First-principles data

compound, space group, case, functional, remark, result
outward diffusion of H at the Al/Ir-terminated IrAl(110) surface, -, "the most weakly bound atom of an adsorbed layer of 9.8 H atoms/nm² (5 per cell), with the others left on the surface, from its most stable site up to 2.15 Å deep to that on the surface", BEEF-vdW on rescaled rev-vdW-DF2 geometries, "not checked against measurements; the saddle leads to a state with another adatom moved; not the effective barrier, as the route passes a lower minimum that would trap the atom", "transition-state energy relative to the initial state, excluding zero-point energy 0.12 eV"
reaction PtF6(g) + 1/2 B2H6(g) → Pt(s) + BF3(g) + 3 HF(g), -, -, CCSD(T) with measured sublimation enthalpies, -, Δ_rH(298 K) -14.91 eV
Mn in the Σ19 (331)[1-10] symmetrical tilt grain boundary of fcc Cu, -, "substitutional at Cu site, 3.59 solute atoms/nm²", r2SCAN + Landauer transport, this method missed its lab check on pure metals' clean boundaries; what a magnetic solute adds depends strongly on the functional; may not be converged, ΔRA relative to the clean boundary 0.093 fΩ m²; specific resistance (resistance × area) 0.348 fΩ m²; mean electron reflectance 28.7 %; ballistic Landauer conductance per unit area 0.8248 ×10¹⁵ S/m²
ferroelectric lithium tantalate, R3c, Ti substituting for Li (Ti_Li), DFT-HSE06, less sure for a partly filled d or f shell; a charge may not be stable; the host's gap is unsure; this method missed its lab check, charge-state transition level (0/+1) under the CBM 0.31 eV; charge-state transition level (-1/0) under the CBM 0.15 eV
m-hafnium oxide, -, "defect pair of Sn substituting for Hf and Ta substituting for Hf (Sn_Hf–Ta_Hf), charge 0, spin 1/2, about C1 symmetry, nucleus: Sn with 7 O at 2.05 to 2.44 Å, part of the defect and with the most spin", PBEsol on HSE06 geometries, this charge is never the stable one, spin-up minus spin-down electron count in the atom's Voronoi cell 0.320 electrons
amorphous SiBCN with 8% H (modelled as Si28B24N54C8H10), -, "reaction B-N + CH3OH → B-OCH3 + H-N of one molecule with one B-N bond, mean over 3 typical bonds", PBE0-D3(BJ) on r2SCAN+rVV10 geometries, "barely checked against measurements; the glass is a bond-switching model; this glass's gap and easiest reactions may be those of defects; probably about 0.2 eV too low, to judge by coupled cluster on molecules; many such bonds gave no path; at some sites the attacked bond doesn't fully break; at some sites the H passes by way of another atom", E(TS) − E(free molecule) − E(empty glass) 1.32 eV; activation energy relative to the molecule's lowest-energy state next to the bond 2.04 eV
"aqueous conversion of [VO(C3H3O4)(C3H4O4)(OH)]⁺ (distorted octahedral, singlet, ligand bound by 4 carboxyl O, protonated at carboxyl O ×3) to [VO(C3H3O4)(C3H4O4)(OH)(H2O)]⁺ (octahedral, singlet, ligand bound by 3 carboxyl O, protonated at carboxyl O ×3)", -, "balanced by liquid water; ligand, in any protonation state: malonate", PBE0-D3(BJ)/SMD//B3LYP-D4 with no outer waters, not checked against measurements, standard Gibbs free energy change at 25 °C 17.7 kJ/mol
V2AlC, P63/mmc, "Ni migration by the vacancy mechanism, on Al's site, paired with a vacancy of Al", DFT-r2SCAN, -, local magnetic moment on Ni in the most stable configuration 0 μ_B; relaxation volume in the lowest-energy state -3.0 Å3; shortest Ni–V interatomic distance in the most stable configuration 2.72 Å; shortest Ni–Al interatomic distance in the most stable configuration 2.76 Å
reaction Co(tmeda)Cl2* → Co(CH3N(CH2)CH2CH2N(CH3)CH3)Cl2* + H* on Co/Si-terminated CoSi(100) precovered with 14.1 Si per nm², -, "1.56 nm² cell, tmeda: tetramethylethylenediamine", harmonic transition-state theory on rev-vdW-DF2, "this method missed its lab check on clean surfaces' barriers; the surface itself rearranges; an adsorbed state may be short-lived; may be too fast, as any rise to the separated fragments isn't counted", log10 k_fwd (s⁻¹) at 200 °C -2.7; log10 k_fwd (s⁻¹) at 300 °C 0.3; log10 k_fwd (s⁻¹) at 400 °C 2.4
zinc-blende ZnSe, F-43m, "Cr on Zn's site, net spin 3 μB at charge +1 and 4 μB at charge 0", HISS, such values missed their lab check, "E_em for electron capture at q = +1 (vertical, if radiative) 2.13 eV; vertical photoionization energy for hole emission from charge state +1 0.73 eV"
oxygen-vacancy–chlorine complex near the interface of an amorphous HfO2 film on amorphous SiO2, -, 2.7 angstroms inside the HfO2 (amorphous) from interface 1, HISS, one site in one model; includes a wider rearrangement of the stack; a lower structure may be missing; not checked against measurements, "Cl binding energy at fixed charge state q = +2 (free-atom reference, positive = bound) -0.42 eV; energy required to remove the Cl atom to a free atom, with the Fermi level at the VBM of amorphous HfO2 1.09 eV; energy released on binding a free Cl atom, with the Fermi level at mid-gap of amorphous HfO2 1.82 eV"
indium phosphide, -, "defect pair of N substituting for P and a H interstitial (N_P–H_i), charge 0, spin 1/2, about C3v symmetry, nucleus: H with 1 N at 1.03 Å, part of the defect, 2.32 Å from the atom with the most spin", DFT-HSE06, -, ¹H HFC A_xx (principal value of smallest magnitude) 13.1 MHz; ¹H hyperfine parameter A_2 (principal values ordered by magnitude) -45.0 MHz; largest-magnitude principal value of the ¹H hyperfine tensor -45.0 MHz
alpha-Al2O3, R-3c, "C on Al's site next to Ca on Al's site, charge -3, spin 1/2, about C1 symmetry, nucleus: O with 1 C at 1.46 Å and 3 Al at 1.88 to 2.07 Å, 1.46 Å from the atom with the most spin", PBEsol on HSE06 geometries, -, ¹⁷O A_iso -11.7 MHz; electron–nuclear dipolar coupling constant T for ¹⁷O (A∥ = A_iso + 2T) -9.05 MHz; e²qQ/h for ¹⁷O -5.94 MHz; spin-up minus spin-down electron count in the atom's Voronoi cell 0.054 electrons
oxygen interstitial (O_i) in a-In-Ga-Zn-O with In:Ga:Zn = 3:2:1, -, -, HISS, "a learned potential made the glass; not checked against measurements, and a related check on crystals missed", std. dev. of the charge-state transition level ε(0/-2) over sites 0.21 eV; RMS deviation of E(0/-2) − E_V from its site average 0.21 eV
bulkward diffusion of H at Ni(111) (ferromagnetic), -, "inward hop of the weakest-bound H (14.7 nm⁻², 7/cell) from the most stable site at depth ≤2.15 Å to the most stable site at depth 2.15–4.3 Å, other adatoms remaining on the surface, no tunneling", RPBE + harmonic transition-state theory on rescaled rev-vdW-DF2 geometries and vibrations, not checked against measurements, decadic logarithm of the 200 °C rate coefficient in s⁻¹ 6.8; decadic logarithm of the 300 °C rate coefficient in s⁻¹ 7.9; decadic logarithm of the 400 °C rate coefficient in s⁻¹ 8.7
the reaction Ir(acac)(CO)2* → Ir(CO)2* + acac* on Ir(111) precovered with 15.5 Zn per nm², -, "1.61 nm² cell, acac: acetylacetonate", RPBE//rev-vdW-DF2, "DFT didn't follow the whole path; the reactant is unbound in this method, so this means little", "intrinsic activation energy of the surface step, from the adsorbed reactant 1.62 eV"